crystal, case, functional, remark, "r(Ir–N) for the bond formed, product structure [Å]"
a-Si3N4 slab terminated by NH2 (4.3 nm⁻²) and NH (4.3 nm⁻²), "reaction Ir(MeCp)(chd) → Ir(MeCp)* + chd (Ir(MeCp)(chd) = (1,3-cyclohexadiene)(methylcyclopentadienyl)iridium), surface cell area 1.16 nm²", r2SCAN+rVV10, its edge-sharing tetrahedra may be unusually reactive; one patch of a glass that a learned potential made; the slab has a lower form, 2.15